gaseous Co(CO)(NO)(PMe3) (name: carbonyl(nitrosyl)(trimethylphosphine)cobalt) was studied in binary-encounter-Bethe (BEB) theory on G0W0 levels//ωB97X-D3(BJ) (remark: not checked against measurements; spin-contaminated), where its peak electron-impact total ionization cross section (TICS) equals 23.8 Å² and its electron energy at the peak of the ionisation cross section equals 84 eV.
Rh at the Cu(111)/TiN(111) coincidence interface with N-terminated TiN (Cu-site substitutional solute 0.8 Å off the interface plane, 1 solute per 0.66 nm², 4:3 surface-cell ratio, 30° in-plane rotation, TiN under -2.4% and -2.4% strain) was studied in r²SCAN (remark: not checked against measurements; an idealized interface, with no sites tried inside the TiN), where its E_seg vs. substitutional solute in bulk Cu (E_seg < 0: segregation favored) equals 0.38 eV.
Within r²SCAN, a substitutional vanadium impurity at the silicon site in sinoite (disilicon dinitride oxide) (most stable geometry for each charge state) (remark: the supercell may bias an open shell's anisotropy; not checked against measurements) is found to have a lowest principal value of the force dipole tensor at defect charge q = 0 (positive when it dilates the crystal) of 2.4 eV, a median of the three elastic dipole tensor eigenvalues for the defect with charge 0 (positive when the crystal tends to expand) of 6.8 eV and an elastic dipole tensor, max. principal value (q = 0, > 0 for expansion) of 8.6 eV.
The loosely packed step along the [11-2] direction on the (111) facet of cubic nickel (Ni) (Fm-3m) (unreconstructed monolayer-high step modeled by a (243) vicinal slab with 7.3 Å terraces, at the Ni site having 6 neighbors within a radius of 2.94 Å) was studied in PBEsol, where its outward relaxation perpendicular to the vicinal surface relative to the bulk-terminated position equals -0.13 Å, its average relative bond-length change Δd/d_bulk equals -2.7 %, its ε_d − E_F (occupied states only) equals -1.62 eV and its local magnetic moment equals 0.77 μ_B.
The band of the torsion of OH bonded to Si (mixed with the bend of OH bonded to Hf; the higher in wavenumber of 2 such; one mode per cell) at the reacting site before the step O-Hf(C5H5)(OH)2* + H2O → O-Hf(OH)3* + CpH (earlier: HfCp(NMe2)3 binds at O-H and loses NMe2 as HNMe2, then H2O replaces the grafted group's NMe2 with OH, releasing HNMe2 (twice)) on Q³ α-cristobalite SiO2(101) surface (4.9 SiOH nm⁻²) (A_cell = 1.6 nm²) was studied in PBEsol (remark: not checked against measurements), where its IR intensity per cell with the field normal to the surface equals 22 km/mol.
Within HSE06, a chlorine–hafnium defect pair (Cl_O–Hf_Al) in alpha-aluminum oxide (R-3c) (most stable geometry for each charge state) (remark: the pair may not be bound; not checked against measurements) is found to have a formation energy change ΔE_form at the VBM for defect charge +2 and a -1.5% hydrostatic change in cell volume of 517 meV, a formation energy change ΔE_form at the VBM for defect charge +2 and a +1.5% hydrostatic change in cell volume of -505 meV, a formation energy at -2% (001) biaxial strain relative to the unstrained crystal, charge state +2, Fermi level at the valence band maximum of 1306 meV, a formation energy at +2% (001) biaxial strain relative to the unstrained crystal, charge state +2, Fermi level at the valence band maximum of -819 meV, a change in defect formation energy at -1% strain under uniaxial stress along [100] for charge state +2, most favorable orientation, Fermi level at the VBM of 204 meV and a change in defect formation energy at +1% strain under uniaxial stress along [100] for charge state +2, most favorable orientation, Fermi level at the VBM of -182 meV.
Within HSE06, a missing O atom near the SiO2-on-4H-SiC interface on the polar faces (model 3) (depth 0.8 Å from interface 1 into amorphous SiO2, 4H-SiC Si face (0001), site bonded to 2 Si) (remark: one site in one model; the carrier is trapped on other atoms nearby; this method missed its lab check) is found to have an A_iso(29Si) of the atom with the highest spin population, q = -1 of -479.9 MHz.
Within DD-r2SCAN, a lutetium–titanium defect pair (Lu_Hf–Ti_Hf) in monoclinic hafnia (most stable geometry for each charge state) (remark: the supercell may bias an open shell's anisotropy; not checked against measurements) is found to have a rate of change of the formation energy with equibiaxial tensile strain in (001), charge +1, Fermi level at the top of the valence band of -42 meV/% and a linear coefficient of E_f(ε) for uniaxial stress in the [100] direction, ε > 0 in tension, charge state +1, ε_F at the VBM of -11 meV/%.
An yttrium–hydrogen defect pair (Y_La–H_i) in hexagonal lanthana (P-3m1) (most stable geometry for each charge state) was studied in r²SCAN (remark: not checked against measurements), where its trace of the relaxation volume tensor for q = +1, E_F at the VBM equals -1.0 Å³, its relaxation volume for q = +1, E_F at the CBM equals -0.7 Å³, its rate of change of the formation energy with equibiaxial tensile strain in (001), charge +1, Fermi level at the top of the valence band equals 22 meV/%, its strain derivative of the defect formation energy for uniaxial stress along [100] (tensile strain positive), charge state +1, E_F at the VBM, minimum over defect orientations equals -29 meV/% and its upper limit over orientations of the formation energy vs. tensile strain slope, uniaxial stress along [100], charge +1, Fermi energy at the valence band edge equals 29 meV/%.
Within DD-PBE0 on HSE06 geometries, a lithium–lithium defect pair (Li_Ga–Li_i) in β-gallium(III) oxide (C2/m) (charge 0, spin 1/2, on the Ga site with 4 O at a mean 1.84 Å, about C1 symmetry, nucleus: Ga with 4 O at 1.81 to 1.88 Å, 1.88 Å from the atom with the most spin) (remark: a lower, rearranged state exists) is found to have a ⁶⁹Ga quadrupole coupling constant of -25.2 MHz and a Voronoi spin population of the atom of -0.005 electrons.
Within HSE06 on r2SCAN geometries, a Zn atom (bonded to 5 O; to 4 O without the defect; 2.51 Å from the defect) at interstitial H (charge -1; as a hydroxyl; nearest metals Ga at 2.4 Å, Zn at 2.5 Å, Zn at 2.5 Å, Ga at 2.6 Å and Ga at 2.7 Å) in amorphous Ga-Zn oxide (Ga:Zn = 5:1) (remark: such values missed their lab check; a learned potential made the glass; metals trap two of the electrons; includes a lasting rearrangement of the glass) is found to have a ⁶⁷Zn C_Q of -27.6 MHz.
the vapor-phase exchange reaction [Ir(acac)(cod)] + BCl3 → [Ir(cod)Cl] + BCl2OC(CH3)(CHC(CH3)(O)) (acac: acetylacetonate, cod: 1,5-cyclooctadiene) was studied in ωB97X-D3(BJ), where its entropy of the singlet transition state for step 2 of 2 relative to the separated reactants at 298 K and 1 bar equals -181.6 J/(mol K) and its change in zero-point energy from the free reactants to the transition state of step 2 of 2 on the singlet surface equals 2.6 kJ mol⁻¹.
the reaction Cu(hfac)2(g) + CH3CH(CH3)OH(g) → Cu(s) + 2 Hhfac(g) + CH3C(CH3)O(g) (Hhfac: hexafluoroacetylacetone (enol), hfac: hexafluoroacetylacetonate) was studied in r2SCAN+rVV10//rev-vdW-DF2 (remark: this method missed its lab check, putting depositions too far uphill), where its ZPE-uncorrected reaction energy (electronic energies only) equals 0.07 eV, its ΔG_rxn (200 °C, each gas at 1 bar) equals -1.01 eV, its ΔG_rxn (300 °C, each gas at 1 bar) equals -1.21 eV and its ΔG_rxn (400 °C, each gas at 1 bar) equals -1.41 eV.
the protonolysis reaction GaF3 + CH3C(O)OH → Ga(CH3C(O)O)F2 + HF in the gas phase was studied in r2SCAN-D4//ωB97X-D3(BJ), where its enthalpy of reaction at 298 K equals -61.3 kJ mol⁻¹.
Within r²SCAN, a sulfur–vacancy defect pair (S_N–V_Ga) in gallium nitride (GaN) (charge -1, C1 but nearly Cs symmetry, atom: the defect's S, with 3 Ga as neighbours) is found to have an on-site force constant along the stiffest axis (all other atoms fixed) of 16.0 eV/Å², an on-site force constant along the intermediate principal axis (all other atoms fixed) of 14.4 eV/Å² and a lowest eigenvalue of the single-atom Hessian (all other atoms frozen) of 9.26 eV/Å².
Within PBEsol + Kubo-Greenwood, randomly distributed Mg_Al substitutional defects in cubic nickel monoaluminide (NiAl) (Pm-3m) (mean over directions with stationary atoms, defect-to-lattice-site ratio 6.1:100, or 12% of the aluminum positions) is found to have an electrical resistivity in the T → 0 limit of 3.9 μΩ·cm and a residual electrical resistivity normalized by defect concentration of 0.64 μΩ cm per % of sites.
P21/c Hf0.75Zr0.25O2 with 3.12% of the cations replaced by Ca, charge-balanced by O vacancies at 1.56% site concentration (stress-free, Hf23Zr8CaO63 SQS supercell, one configuration) was studied in r2SCAN+rVV10, where its mean Born effective charge on Ca atoms equals 2.53 e, its mean Born effective charge on Hf atoms equals 5.13 e, its mean Born effective charge on Zr atoms equals 5.19 e and its mean Born effective charge on O atoms equals -2.57 e.
gaseous Cr(CO)4(NH3) (name: amminetetracarbonylchromium) was studied in binary-encounter-Bethe (BEB) theory on G0W0 levels//ωB97X-D3(BJ) (remark: not checked against measurements), where its k_iz (Maxwellian, T_e = 2 eV) equals 1.1e-15 m³/s, its k_iz (Maxwellian, T_e = 3 eV) equals 5.5e-15 m³/s, its k_iz (Maxwellian, T_e = 5 eV) equals 2.8e-14 m³/s and its k_iz (Maxwellian, T_e = 10 eV) equals 1.3e-13 m³/s.
Within RPBE//rev-vdW-DF2, H* on Al-terminated Al3Ta(110) pre-covered with 21.5 H nm⁻² (lateral cell area: 1.4 nm²) (remark: the same calculation in rev-vdW-DF2 missed its lab check on clean surfaces; the layer rearranges into a higher form than its reference, and a lower one may exist; the layer is metastable) is found to have a H2(g)-referenced formation energy of 0.41 eV and a weakening of adsorption relative to the clean surface (positive if weaker) of 0.27 eV.
the reaction H2* + Cl* → HCl* + H* on Al/Ir-terminated IrAl(110) precovered with 7.8 Cl per nm² (lateral cell area: 1.02 nm²) was studied in r2SCAN+rVV10//rev-vdW-DF2 (remark: not checked against measurements; the layer rearranges into a higher form than its reference, and a lower one may exist), where its reaction energy with each species adsorbed separately equals -0.68 eV.
A C atom (in C7H12NOZr; bonded to 3 H and N; one of 2 alike) of the adsorbed product of the step O-Zr(C5H5)(NMe2)2* + H2O → O-Zr(C5H5)(NMe2)(OH)* + HNMe2 (earlier: ZrCp(NMe2)3 binds at O-H and loses NMe2 as HNMe2) on amorphous InGaZnO4 surface with OH at an areal density of 6.9 nm⁻² (surface concentration Γ = 0.86 nm⁻²) was studied in r2SCAN on r2SCAN+rVV10 geometries (remark: one small patch, and a learned potential made the glass; the surface is metastable, as it has a lower form; the product may have lower forms), where its Bader atomic charge q(C) in the electronic ground state equals 0.32 e, its q_Bader(C) with the core hole (hole charge included) equals -0.78 e, its Bader electrons gained by the adsorbate upon core-hole creation (overestimates the charge transfer) equals 0.15 and its peak-to-peak variation of the initial-state carbon 1s shift among like atoms equals 0.08 eV.
Within RPBE ΔSCF on r2SCAN+rVV10 geometries, a Cu atom (in C5H7CuO2; bonded to 2 O, and to 3 Rh of the surface) of the adsorbed product of the step Cu(acac)2 → Cu(acac)* + acac* on bare Rh(111) (coverage 1.01 per nm²) (remark: not checked against measurements; the product may have lower forms; less sure for a transition metal in a compound) is found to have a core-level Cu 2p3/2 binding-energy shift (relative to Cu bonded to 2 O and 2 C in gaseous Cu(hfac)(vtms), after adding the adsorbate-free surface's work function) of -3.01 eV.
V_O near the SiO2/Si(001) interface, model 3 (d = 0.4 Å into a-SiO2 from interface 1, 2 Si nearest neighbors, E_F − E_V(Si) = 0, O2-molecule chemical potential) was studied in r²SCAN (remark: one site in one model; not checked against measurements), where its ΔH_f (q = +2) equals 7.75 eV, its ΔH_f (q = +1) equals 7.75 eV and its ΔH_f (q = 0) equals 5.07 eV.
Within HISS, B on Be's site in wurtzite BeO (P63mc) (net spin 1 μB at charge 0 and 0 μB at charge -1) (remark: one charge is never the lowest (negative U); such values missed their lab check) is found to have an emission bandwidth at 0 K for hole capture by a center of charge -1 of 1.17 eV.